First-principles data

formula & system & method & remark & shortest axis of the pseudocubic unit cell [Å] & intermediate edge length of the pseudocubic cell [Å] & longest pseudocubic lattice parameter [Å] \\
\hline
monoclinic (P21/c) HfO$_{2}$ with Y on 12.5% and Si on 6.25% of cation sites and compensating vacancies on 3.12% of O sites & 0 GPa, Hf$_{26}$Y$_{4}$Si$_{2}$O$_{62}$ quasirandom supercell, single configuration & DFT (LDA) & not checked against measurements & 5.141 & 5.143 & 5.217 \\
P42/nmc tetragonal Hf$_{0.5}$Zr$_{0.5}$O$_{2}$, Tm on 18.8% of cation sites, compensating O vacancies on 4.69% of O sites & 0 GPa, Hf$_{13}$Zr$_{13}$Tm$_{6}$O$_{61}$ quasirandom supercell, single configuration & DFT-HSE06 & not checked against measurements; the tetragonal cell is distorted, and is tetragonal only on average; nearer to cubic than to tetragonal & 5.123 & 5.125 & 5.127 \\
monoclinic (P21/c) HfO$_{2}$ with La on 6.25% and Si on 3.12% of cation sites and compensating vacancies on 1.56% of O sites & 0 GPa, Hf$_{29}$La$_{2}$SiO$_{63}$ quasirandom supercell, single configuration & DFT (LDA) & not checked against measurements & 5.098 & 5.173 & 5.241 \\
m-ZrO$_{2}$ (P21/c) & in-plane cell vectors of the polar phase's (111) plane scaled by +1% biaxial strain, own orientation of lowest energy & r²SCAN+rVV10 & not checked against measurements & 4.953 & 5.102 & 5.319 \\
antipolar orthorhombic (Pbca) HfO$_{2}$ doped with 9.38 cat.% Ba, charge-compensated by oxygen vacancies on 4.69% of the O sites & 0 GPa, Hf$_{29}$Ba$_{3}$O$_{61}$ quasirandom supercell, single configuration & DFT-r2SCAN & not checked against measurements & 5.053 & 5.161 & 5.288 \\
Gd+Ta co-substituted Hf$_{0.5}$Zr$_{0.5}$O$_{2}$ with the tetragonal P42/nmc structure (cation-site fractions: 3.12% Gd, 3.12% Ta) & 0 GPa, Hf$_{15}$Zr$_{15}$GdTaO$_{64}$ quasirandom supercell, single configuration & DFT (LDA) & not checked against measurements & 5.023 & 5.028 & 5.116 \\
monoclinic (P21/c) HfO$_{2}$ with Al on 3.12% of cation sites and F on 1.56% of anion sites & 0 GPa, Hf$_{31}$AlO$_{63}$F quasirandom supercell, single configuration & r²SCAN+rVV10 & not checked against measurements & 5.088 & 5.161 & 5.276 \\
O-deficient, Ga-doped monoclinic Hf$_{0.5}$Zr$_{0.5}$O$_{2}$ (P21/c), 6.25% of cation sites holding Ga and 1.56% of O sites empty for charge neutrality & in-plane lattice fixed to the polar phase's (001) plane at -1% biaxial strain, most stable orientation of this phase, one Hf$_{15}$Zr$_{15}$Ga$_{2}$O$_{63}$ special quasirandom structure & r²SCAN+rVV10 & not checked against measurements & 4.977 & 5.191 & 5.301 \\
Pbcn HfO$_{2}$ & in-plane cell vectors of the polar phase's (111) plane scaled by +3% biaxial strain, own orientation of lowest energy & DFT (LDA) & not checked against measurements & 4.968 & 5.151 & 5.515 \\
O-deficient, Gd-doped monoclinic ZrO$_{2}$ (P21/c), 6.25% of cation sites holding Gd and 1.56% of O sites empty for charge neutrality & in-plane lattice fixed to the polar phase's (001) plane at +2% biaxial strain, most stable orientation of this phase, one Zr$_{30}$Gd$_{2}$O$_{63}$ special quasirandom structure & DFT-r2SCAN & not checked against measurements & 5.199 & 5.201 & 5.398 \\
tetragonal (P42/nmc) ZrO2 with Er on 6.25% of the cation sites and compensating vacancies on 1.56% of the O sites & clamped to the polar phase's (001) plane at -2% biaxial strain, in its own lowest orientation, one quasi-random Zr30Er2O63 cell & DFT (LDA) & not checked against measurements & 4.930 & 5.079 & 5.115 \\
In+Nb co-substituted HfO$_{2}$ with the tetragonal P42/nmc structure (cation-site fractions: 6.25% In, 6.25% Nb) & 0 GPa, Hf$_{28}$In$_{2}$Nb$_{2}$O$_{64}$ quasirandom supercell, single configuration & DFT (LDA) & not checked against measurements; the tetragonal cell is distorted, and is tetragonal only on average & 5.020 & 5.022 & 5.134 \\
O-deficient, Sc-doped monoclinic Hf$_{0.75}$Zr$_{0.25}$O$_{2}$ (P21/c), 6.25% of cation sites holding Sc and 1.56% of O sites empty for charge neutrality & 0 GPa, Hf$_{23}$Zr$_{7}$Sc$_{2}$O$_{63}$ quasirandom supercell, single configuration & DFT (LDA) & not checked against measurements & 5.064 & 5.141 & 5.222 \\
P42/nmc tetragonal ZrO$_{2}$, Ba on 3.12% of cation sites, compensating O vacancies on 1.56% of O sites & in-plane lattice fixed to the polar phase's (111) plane at -3% biaxial strain, most stable orientation of this phase, one Zr$_{31}$BaO$_{63}$ special quasirandom structure & DFT-r2SCAN & not checked against measurements; the tetragonal cell is distorted, and is tetragonal only on average & 5.148 & 5.153 & 5.313 \\
antipolar orthorhombic (Pbca) HfO2 with N on 9.38% of the anion sites and compensating vacancies on 4.69% of the O sites & stress-free, Hf32O55N6 cell & DFT (LDA) & not checked against measurements & 4.989 & 5.029 & 5.110 \\
antipolar orthorhombic (Pbca) ZrO2 with Al on 6.25% of the cation sites and compensating vacancies on 1.56% of the O sites & clamped to the polar phase's (111) plane at +1% biaxial strain, in its own lowest orientation, one quasi-random Zr30Al2O63 cell & DFT-r2SCAN & not checked against measurements & 5.080 & 5.106 & 5.271 \\